Computed values

Task: estimate the r²SCAN result for Mo_Mg-doped MgZnO2 (Pmc2_1, 3.12% of Mg sites, 6.6×10^20 cm^-3) (ordered alloy, periodic array of neutral dopants, at the undoped r2SCAN lattice, site symmetry 1, no spin-orbit coupling) (remark: not checked against measurements; another form is close in energy, and other methods may prefer it).
Answer: average energy of the third-lowest majority-spin Mo-d-derived state in the conduction band, referenced to the valence band maximum 4.55 eV, bottom of the third-lowest majority-spin Mo d level in the conduction band (above the valence band edge) 4.39 eV, top of the third-lowest majority-spin Mo d level in the conduction band (above the valence band edge) 4.82 eV, filling of the third-lowest majority-spin Mo d level in the conduction band 0.0 % and share on Mo of the third-lowest majority-spin Mo d level in the conduction band 46 %